Computed values

- Si, doped with 10^19.3 cm⁻³ B, grown at 900 °C: VASP (PBEsol) (remark: an upper limit) log10 of the compensating charge density in cm⁻³ 12
- Ca2SiS4 (Pnma): r²SCAN net magnetic moment μ 0.00 μB per atom
- RbCu$_{3}$S$_{2}$ (C2/m): r²SCAN volume 18.6 A^3/atom
- Mg2TiTa3O12 (Cmm2): r²SCAN formation enthalpy -3.01 eV/atom
- HS–Si–O–Si(O)–NH2 dimers at +0.5% strain: PBE strain plus steric repulsion energy 0.45 eV per dimer
- RbNbO3 (P4mm), (110) surface, another cut: r²SCAN+rVV10 (remark: may be polar) specific surface energy 2.82 J m⁻²
- BaPdBiH (10$\bar{1}$1) surface (P3m1): r²SCAN+rVV10 specific surface energy 0.58 J m⁻²
- BN: monolayer hexagonal BN with 1 Al and 4 C added, and 1 B removed, structure 01281e: our DFT code (PBEsol) net change in energy since the start 0.21 eV
- CaLa$_{2}$TiO$_{6}$ (01$\bar{1}$2) surface (R$\bar{3}$): r²SCAN specific surface energy 1.14 J m⁻²
- Pt$_{5}$SiSb$_{2}$ (312) surface (I4/mcm): r²SCAN (remark: perhaps lowered by a distortion) specific surface energy 0.29 J m⁻²
- Pa$_{2}$NiIn$_{4}$Te$_{2}$ (I4/mmm): r²SCAN maximum on-site magnetic moment 1.06 μB, spontaneous magnetization 0.00 T, absolute spin polarisation at the Fermi level 0.0 %, lowest energy among non-FM spin configurations, referenced to FM -53 meV per magnetic atom
- K2Te2S (Cc): r²SCAN formation enthalpy -0.89 eV/atom